Simulation summary

monoclinic Zn4SSe2Te (Cm) by Stillinger-Weber (force field) => Voigt–Reuss–Hill shear modulus 33.48 GPa, isotropic Young's modulus in the Voigt–Reuss–Hill (VRH) scheme 88.06 GPa, Poisson's ratio νH in the Hill approximation 0.315, polycrystalline P-wave velocity 4.930 km s⁻¹, transverse sound velocity vt of the polycrystalline aggregate 2.561 km s⁻¹, Debye temperature ΘD from the average sound velocity 297.7 K
tetragonal Pb4SSe2Te (P4/mmm) by LDA => Voigt–Reuss–Hill shear modulus 31.89 GPa, isotropic Young's modulus in the Voigt–Reuss–Hill (VRH) scheme 80.67 GPa, elastic tensor component C11 101.4 GPa, elastic tensor component C12 61.26 GPa, elastic tensor component C13 10.69 GPa, elastic tensor component C33 146.5 GPa
monoclinic ScAlN2 (C2/m) by r2SCAN => Voigt–Reuss–Hill shear modulus 87.33 GPa, isotropic Young's modulus in the Voigt–Reuss–Hill (VRH) scheme 226.5 GPa, Poisson's ratio νH in the Hill approximation 0.297, polycrystalline P-wave velocity 9.180 km s⁻¹, transverse sound velocity vt of the polycrystalline aggregate 4.936 km s⁻¹
rhombohedral Ga4BAs3Sb2 (R3m) by PET-OMat-S (machine-learned potential) => Voigt–Reuss–Hill shear modulus 30.97 GPa, isotropic Young's modulus in the Voigt–Reuss–Hill (VRH) scheme 78.43 GPa, elastic tensor component C11 93.53 GPa, elastic tensor component C12 35.98 GPa, elastic tensor component C13 30.16 GPa, elastic tensor component C33 126.0 GPa
Na2LaInTe4 (P2/m) by MACE-MPA-0 (machine-learned potential) => Voigt–Reuss–Hill shear modulus 11.27 GPa, isotropic Young's modulus in the Voigt–Reuss–Hill (VRH) scheme 28.54 GPa, Poisson's ratio νH in the Hill approximation 0.266, polycrystalline P-wave velocity 2.643 km s⁻¹, transverse sound velocity vt of the polycrystalline aggregate 1.492 km s⁻¹, Debye temperature ΘD from the average sound velocity 153.7 K
orthorhombic Ru2Cu2Co (Immm) by PET-OMat-S (machine-learned potential) => Voigt–Reuss–Hill shear modulus 80.07 GPa, isotropic Young's modulus in the Voigt–Reuss–Hill (VRH) scheme 211.2 GPa, Poisson's ratio νH in the Hill approximation 0.319, polycrystalline P-wave velocity 5.410 km s⁻¹, transverse sound velocity vt of the polycrystalline aggregate 2.788 km s⁻¹, Debye temperature ΘD from the average sound velocity 400.3 K
Mg3HgO4 (Pmm2) by PET-OMat-S (machine-learned potential) => Voigt–Reuss–Hill shear modulus 34.52 GPa, isotropic Young's modulus in the Voigt–Reuss–Hill (VRH) scheme 93.92 GPa, Poisson's ratio νH in the Hill approximation 0.360, polycrystalline P-wave velocity 5.437 km s⁻¹, transverse sound velocity vt of the polycrystalline aggregate 2.541 km s⁻¹, Debye temperature ΘD from the average sound velocity 361.3 K
monoclinic BaSrCdB2O6 (Cm) by SevenNet-0 (machine-learned potential) => Voigt–Reuss–Hill shear modulus 31.77 GPa, isotropic Young's modulus in the Voigt–Reuss–Hill (VRH) scheme 83.47 GPa, largest normal-mode wavenumber at the simulation cell's Brillouin-zone center 1216 1/cm, E_mix (ref. Ba2CdB2O6 and Sr2CdB2O6, both C2/m) 7.601 meV/atom, Poisson's ratio νH in the Hill approximation 0.314, polycrystalline P-wave velocity 4.815 km s⁻¹